Within r2SCAN, triclinic NaScGeBr3Cl3 (space group P1) (remark: without LO-TO splitting) is found to have a highest optical phonon frequency at Γ of 288 cm⁻¹.